Relaxed structures from a DFT study of interstitial O near the interface of amorphous Al2O3 on amorphous In3GaZn2O8

They can include metastable forms and reference structures, such as a clean host or a free molecule. Learned potentials proposed many of the starting structures, and made any amorphous part.

A periodic cell (Al104Ga20In60O317Zn40), relaxed in HSE06:
541
Lattice="11 11 0 -11 11 0 0 0 26.1985" pbc="T T T"
O -3.465 9.457 0.236
O 7.535 9.473 0.247
O 0.329 10.055 0.196
O 0.327 21.056 0.209
In -2.751 3.52 0.393
In -2.765 14.529 0.387
O -5.473 7.17 0.616
O 5.526 7.188 0.612
In 2.58 3.738 0.662
In 2.57 14.739 0.658
Zn -4.048 11.224 0.804
Zn 6.925 11.234 0.802
Zn -7.396 11.321 0.775
Zn 3.6 11.334 0.766
O -1.758 5.164 1.025
Ga -5.267 5.285 1.05
O -1.762 16.167 1.03
Ga -5.264 16.304 1.043
In 3.458 7.457 1.095
O 1.307 7.705 1.135
In -1.618 9.083 1.065
O -5.012 14.187 1.13
O 5.981 14.194 1.145
In 3.457 18.454 1.096
O 1.305 18.703 1.141
In -1.621 20.092 1.079
O 3.866 5.215 1.414
In 0.101 6 1.417
O 3.859 16.211 1.414
In 0.096 17 1.423
Zn 0.058 2.395 1.619
Zn 0.046 13.399 1.614
O -1.814 2.25 1.703
O -7.734 9.656 1.75
O 3.267 9.666 1.739
O -1.827 13.259 1.696
Zn 1.329 9.713 1.942
O -7.701 13.018 1.921
O 3.295 13.028 1.916
Zn -9.672 9.708 1.956
O 1.053 3.955 2.276
O 1.043 14.953 2.282
O -1.535 7.48 2.387
O -5.14 11.124 2.417
O 5.856 11.128 2.429
O -1.547 18.489 2.399
O -2.15 10.503 2.54
O 8.859 10.497 2.581
O -10.137 11.777 2.582
O 0.859 11.773 2.565
Zn -2.533 5.72 2.725
Zn -2.538 16.724 2.728
O -4.472 5.654 2.75
In -5.638 13.121 2.766
In 5.346 13.126 2.779
O -4.479 16.663 2.75
O 3.922 7.253 3.146
O -7.105 7.244 3.153
Zn 4.13 5.153 3.419
Zn 4.097 16.162 3.415
Zn -2.123 2.702 3.533
Ga -0.693 11.065 3.497
Ga 10.324 11.071 3.519
Ga -8.651 12.522 3.482
Ga 2.337 12.522 3.466
Zn -2.135 13.714 3.526
O 0.573 6.484 3.604
In -6.762 9.413 3.592
O 0.242 9.424 3.621
In 4.262 9.437 3.567
O 0.553 17.477 3.608
O 0.248 20.424 3.641
O -3.837 12.949 3.947
O 7.156 12.966 3.938
O -1.556 4.484 4.02
O -1.571 15.491 4.031
Ga -0.797 7.719 4.092
In -3.763 10.683 4.129
In 7.258 10.699 4.149
Ga -0.805 18.719 4.106
O -4.879 8.909 4.182
O 6.131 8.932 4.199
O -6.268 14.485 4.177
O 4.718 14.506 4.195
In 0.653 4.415 4.314
Zn 2.323 7.075 4.285
O -7.49 11.315 4.291
O 3.531 11.342 4.275
In 0.627 15.41 4.326
Zn 2.293 18.081 4.297
O -0.968 1.476 4.615
In -4.589 6.881 4.572
In 6.413 6.9 4.579
O -0.95 12.487 4.582
O 2.672 5.244 4.835
O 2.639 16.248 4.831
O 1.772 2.559 4.893
O 1.774 13.555 4.885
O -2.471 7.121 4.966
O -2.474 18.129 4.987
O -8.079 8.671 5.237
O 2.931 8.686 5.204
Zn 1.167 9.463 5.372
Zn 1.168 20.467 5.401
O -2.16 10.157 5.503
O 8.832 10.17 5.577
In -4.693 13.866 5.616
In 6.321 13.877 5.617
O -4.143 4.985 5.681
O -4.162 15.984 5.668
O -0.185 8.089 5.879
O -0.175 19.071 5.888
Zn -6.677 11.486 6.04
O -4.661 11.469 5.978
Zn 4.329 11.506 6.029
O 6.357 11.508 5.983
In -2.039 4.966 6.053
In -2.065 15.981 6.068
In 3.114 3.866 6.234
O -5.86 6.91 6.25
In 3.141 14.859 6.187
O 0.107 4.848 6.285
O 5.145 6.933 6.259
O 0.08 15.823 6.311
In -1.858 12.04 6.422
Zn 1.167 1.572 6.537
In 9.155 12.04 6.487
Zn 1.195 12.541 6.51
O -6.484 13.369 6.609
O 4.531 13.381 6.619
O -2.87 13.939 6.728
O -2.882 2.942 6.756
In -2.154 8.394 6.767
In -2.128 19.397 6.809
O -9.852 10.637 6.884
O 1.244 10.612 6.864
Zn 0.353 6.57 7.062
In -7.132 8.225 7.122
In 3.872 8.275 7.085
Zn 0.339 17.553 7.085
Zn -5.145 5.463 7.312
Zn -5.163 16.457 7.295
O -0.401 2.014 7.504
O -0.366 12.855 7.522
O -1.665 6.419 7.622
O -6.695 10.259 7.594
O 4.32 10.3 7.586
O 2.126 13.827 7.726
O -1.685 17.421 7.651
O 2.127 2.803 7.761
O 1.758 7.755 7.856
O -3.831 8.713 7.921
O 7.137 8.759 7.871
O 1.751 18.742 7.876
In -4.581 10.744 8.003
In 6.428 10.782 7.995
O 4.16 4.683 8.073
O 4.163 15.698 8.079
Ga 0.947 9.462 8.232
Ga 0.919 20.455 8.243
O -2.648 11.495 8.287
O 8.351 11.555 8.399
In -6.987 13.487 8.704
In 4.001 13.536 8.7
O -0.811 9.171 8.825
In -3.199 13.741 8.831
O -0.836 20.162 8.816
O -4.18 4.822 8.916
O -5.028 12.712 8.948
In 7.78 13.777 8.855
O -4.187 15.814 8.888
O 5.949 12.719 8.951
In 0.378 14.022 9.019
In 0.372 2.988 9.115
Zn -2.359 5.586 9.238
O -6.643 7.967 9.199
O 4.307 8.04 9.17
Zn -2.383 16.572 9.296
O -1.519 14.817 9.579
O -1.559 3.835 9.709
In 6.495 8.114 9.713
Zn 2.277 7.471 9.784
In -4.451 8.094 9.813
O -9.174 9.614 9.85
Zn 2.229 18.497 9.831
O 1.815 9.661 9.855
In -7.035 10.07 9.855
In 3.946 10.102 9.853
In 4.827 5.162 10.031
In -1.673 10.975 10.024
O -7.74 12.016 9.953
O 3.254 12.056 9.954
In 4.764 16.235 10.039
O -4.936 10.095 10.136
O 6.061 10.123 10.159
In 9.267 11.085 10.184
O -0.118 1.297 10.352
O 1.792 3.752 10.406
O -2.503 7.186 10.399
Ga -0.847 8.035 10.365
O -0.168 12.349 10.381
O 1.731 14.775 10.405
O -2.555 18.24 10.381
Ga -0.894 19.072 10.364
O 0.525 6.889 10.612
O 0.469 17.915 10.647
Zn -9.467 11.423 10.669
Zn 1.507 11.47 10.666
O -6.415 14.236 10.714
O 4.566 14.278 10.721
O -2.969 12.494 10.77
Zn 5.944 12.687 10.945
O 7.967 12.687 10.886
O 3.192 6.288 11.037
O 5.935 6.57 11.034
Zn -4.928 12.818 11.003
O -5.021 6.51 11.128
O 3.159 17.319 11.072
O -1.131 9.5 11.519
O -1.179 20.535 11.55
Ga -8.038 13.808 11.582
Ga 2.928 13.854 11.566
In -1.583 13.686 11.739
In -1.786 2.973 11.882
In 1.406 5.322 11.851
O -3.379 14.847 11.922
In 1.324 16.338 11.869
O -7.273 9.541 12.018
O 3.763 9.517 12.027
Zn -3.16 6.426 12.157
Zn -3.325 17.789 12.183
In -6.536 7.49 12.288
In 4.446 7.454 12.278
O -8.898 12.338 12.313
O 2.095 12.368 12.305
O -0.16 3.993 12.442
O -0.288 15.037 12.47
O -3.052 4.556 12.618
O -4.793 8.541 12.746
O -5.596 12.234 12.704
O 5.39 12.17 12.691
O 6.242 8.421 12.797
Zn -5.45 10.345 12.764
Zn 5.565 10.27 12.785
O -3.181 15.946 12.846
O 2.91 4.135 12.858
O 2.833 15.153 12.863
O -0.972 1.418 13.324
Ga -1.078 8.984 13.307
O -0.919 12.336 13.343
Ga -1.065 20.048 13.352
O -2.312 7.602 13.508
Ga 0.849 1.458 13.614
O -2.282 18.678 13.589
In 2.488 9.437 13.676
In -8.522 9.459 13.674
Ga 0.893 12.447 13.654
O 0.629 8.405 13.757
O 0.624 19.421 13.776
O 0.87 5.689 13.996
O 3.414 7.52 14.02
O 0.799 16.696 14.011
O 3.404 18.532 14.013
Al -0.046 4.229 14.165
Ga -5.051 13.024 14.24
Ga 5.899 13.026 14.206
O 5.661 14.869 14.225
Al -0.109 15.229 14.19
Al -3.498 4.213 14.287
Zn 3.845 4.449 14.414
O -5.319 14.864 14.358
Al -3.508 15.226 14.448
Zn 3.838 15.485 14.371
O -3.256 13.442 14.533
O 7.7 13.419 14.47
In -3.877 8.528 14.605
O -9.629 10.977 14.578
O 1.416 10.962 14.585
In 7.128 8.517 14.686
O 6.338 10.443 14.695
O -4.622 10.485 14.692
O 0.945 2.9 14.752
O -1.57 9.936 14.84
O 0.912 13.908 14.762
O 9.441 9.987 14.89
Al 0.741 7.097 14.953
Al 0.721 18.108 14.967
O -1.553 4.491 15.052
In -1.834 12.077 15.242
In 9.149 12.114 15.236
O -1.568 15.488 15.177
O -3.73 5.686 15.366
O -3.718 16.71 15.492
O -7.933 9.386 15.741
O 3.08 9.371 15.748
O 4.046 5.775 15.942
O -0.801 7.254 15.863
Al -7.367 7.633 15.858
Al 3.634 7.627 15.874
O 5.24 12.573 15.93
O 4.048 16.77 15.91
O -0.796 18.279 15.921
Al -2.036 5.968 15.955
O -5.38 7.682 15.956
O 5.617 7.686 16.005
O -5.731 12.573 15.964
Al -2.028 17.002 16.064
O 1.913 6.878 16.219
O 1.917 17.876 16.209
O 3.017 3.536 16.299
Al -1.232 8.96 16.313
Al -9.167 10.54 16.282
Al 1.847 10.524 16.294
Al -4.834 11.067 16.318
Al 6.139 11.07 16.309
O 3.007 14.534 16.292
Al -5.238 5.86 16.404
Al -1.228 19.991 16.355
Al 1.226 2.657 16.514
Al 5.745 5.871 16.477
Al 1.223 13.657 16.53
O -2.923 8.473 16.628
O -0.61 2.084 16.7
Al 2.375 5.201 16.722
O 8.083 8.488 16.683
O -0.607 13.071 16.716
Al 2.377 16.2 16.708
O -3.154 11.409 16.814
O 7.814 11.428 16.801
O 0.293 9.724 16.941
O -8.947 12.159 16.899
O 2.058 12.153 16.89
Al -6.451 13.875 16.975
Al 4.539 13.876 16.958
O 0.302 20.742 16.957
O 0.653 4.329 17.052
O 0.648 15.335 17.054
O 5.735 15.186 17.226
O -5.281 15.199 17.293
Al -1.22 3.603 17.402
O -5.498 9.849 17.405
O 5.496 9.862 17.425
Al -1.225 14.609 17.382
O -2.111 5.181 17.542
Al -4.465 8.278 17.497
Al 6.531 8.291 17.542
O -2.099 16.2 17.643
O -2.961 13.918 17.83
O 8.044 13.909 17.839
O -7.162 7.761 17.868
O 3.837 7.761 17.891
O -4.386 6.415 17.972
O -4.395 17.431 18.028
Al -3.738 4.478 18.117
O -8.407 10.282 18.23
O 2.583 10.276 18.223
Al -3.743 15.478 18.162
Al -6.92 9.414 18.34
Al 4.075 9.417 18.357
Al -3.086 12.261 18.354
Al 7.908 12.255 18.355
O 2.534 5.324 18.473
O -6.805 13.049 18.471
O 4.205 13.049 18.458
O 2.538 16.322 18.459
Al 0.822 9.642 18.682
Al -8.462 12.157 18.727
Al 2.541 12.156 18.717
Al 0.838 20.648 18.69
O 1.424 2.598 18.825
O 1.429 13.596 18.805
Al 2.689 6.982 18.975
Al 2.692 17.981 18.957
Al 1.09 4.394 19.097
Al 1.087 15.396 19.084
O -0.803 3.521 19.193
O 1.313 8.027 19.181
O -4.539 11.644 19.167
O 6.464 11.643 19.181
O -0.794 14.521 19.184
O 1.319 19.029 19.178
O -4.2 8.559 19.252
O 6.803 8.574 19.288
O -0.861 9.121 19.279
O -0.856 20.124 19.277
O -1.68 11.919 19.375
O 9.324 11.911 19.366
Al -0.119 1.879 19.548
O 0.026 5.784 19.457
Al -0.118 12.879 19.534
O 0.036 16.79 19.46
O -10.22 11.234 19.572
O 0.773 11.23 19.565
Al -3.806 6.831 19.7
Al -3.804 17.844 19.74
O -3.517 4.779 19.874
Al -0.356 7.468 19.918
O -3.523 15.774 19.912
Al -1.576 16.076 19.936
Al -0.35 18.472 19.92
Al -1.581 5.071 19.958
O -2.094 6.839 20.039
Al -5.937 12.581 19.979
Al 5.066 12.585 19.975
O -6.49 9.397 20.137
O -2.089 17.845 20.05
O 4.507 9.403 20.15
Al -4.644 10.027 20.282
Al 6.356 10.041 20.307
Al -1.536 10.388 20.263
Al 9.466 10.385 20.267
O -7.666 11.921 20.416
O 3.34 11.921 20.402
O 3.414 6.812 20.569
O 3.414 17.809 20.553
O 1.816 4.347 20.92
O -5.089 6.428 20.881
O 5.912 6.435 20.914
O 1.819 15.341 20.906
O -5.113 13.872 20.984
O 5.893 13.88 20.973
O -3.049 10.239 21.057
O 7.956 10.254 21.074
O 0.425 1.928 21.287
Al -6.198 7.805 21.294
Al 4.803 7.813 21.311
O 0.429 12.929 21.274
Al -4.885 15.672 21.343
Al 6.115 15.677 21.33
O -5.448 11.403 21.383
O 5.55 11.417 21.394
Al -7.224 10.52 21.478
Al 3.769 10.526 21.482
Al -10.062 11.216 21.472
Al 0.928 11.218 21.471
O -1.182 4.659 21.634
O 0.127 7.458 21.631
O -8.937 9.852 21.557
O 2.057 9.858 21.555
O -1.184 15.666 21.623
Al 2.919 16.527 21.648
O 0.127 18.465 21.633
Al 2.921 5.529 21.664
O -0.614 10.433 21.742
O 10.395 10.431 21.741
O -4.865 8.83 21.961
O 6.136 8.848 21.976
Al 1.35 3.124 22.099
Al 1.347 14.128 22.091
O 4.333 4.601 22.232
O 4.335 15.605 22.219
Al -4.513 12.711 22.309
Al 6.487 12.729 22.306
Al 1.673 8.183 22.394
Al 1.675 19.179 22.395
Al 0.084 5.779 22.524
Al 0.078 16.783 22.516
O -7.405 8.282 22.587
O 3.592 8.3 22.593
Al -3.476 9.607 22.643
Al 7.531 9.616 22.658
O -2.855 13.318 22.694
O 8.145 13.323 22.7
O -3.844 4.877 22.838
O 1.854 6.333 22.815
O 1.853 17.325 22.804
O -3.845 15.874 22.851
Al -2.195 4.134 22.991
O -8.268 13.432 23.023
O 2.732 13.443 23.016
Al -2.197 15.133 22.979
O 0.611 4.07 23.343
O -7.041 10.935 23.288
O 3.955 10.947 23.29
O 0.603 15.069 23.336
Al -0.592 10.006 23.43
O -10.007 11.431 23.439
O 0.991 11.442 23.434
Al -0.58 21.011 23.432
O -2.065 8.913 23.461
Al -6.882 14.41 23.525
Al 4.115 14.424 23.522
O -2.055 19.922 23.465
O -4.001 11.101 23.558
O 7.009 11.113 23.572
O -5.441 13.397 23.695
O 5.557 13.409 23.692
O -1.232 5.902 23.751
O -1.23 16.908 23.752
O 0.709 8.827 23.859
Al -8.374 11.868 23.884
Al 2.623 11.883 23.88
O 0.712 19.821 23.865
O -6.039 6.44 24.103
O 4.967 6.462 24.095
Al -4.492 5.767 24.243
Al -6.904 7.907 24.216
Al 4.1 7.926 24.219
Al -4.488 16.785 24.245
Al -5.614 10.803 24.337
Al 5.385 10.824 24.337
Al -2.473 12.528 24.256
Al 8.515 12.513 24.257
Al -1.805 7.392 24.404
Al -1.798 18.4 24.407
O -1.673 3.371 24.609
O -1.198 11.328 24.559
O 9.805 11.329 24.564
O -1.679 14.372 24.602
O -3.494 7.122 24.838
O -5.662 9.101 24.811
O 5.339 9.123 24.815
O -3.492 18.145 24.834
Al 0.062 3.823 24.974
Al 0.056 14.827 24.968
O 2.774 8.053 25.35
Al 0.509 11.591 25.348
O -7.012 14.38 25.308
O 3.983 14.391 25.304
Al 0.511 0.588 25.356
O 2.772 19.043 25.351
O -4.431 4.621 25.589
Al 0.975 8.407 25.618
O -8.67 11.596 25.556
O 2.326 11.611 25.551
O -3.562 12.792 25.642
O 7.437 12.798 25.649
Al -5.343 13.559 25.594
Al 5.663 13.591 25.594
O -4.42 15.655 25.602
Al 0.973 19.405 25.625
O -0.783 7.777 25.778
Al -4.505 8.211 25.818
Al 6.498 8.229 25.818
O -5.832 11.749 25.826
O 5.167 11.77 25.826
O -0.786 18.782 25.788
O 0.437 2.304 25.857
O 0.427 13.307 25.852
O 1.009 4.915 25.985
O 1.001 15.916 25.984
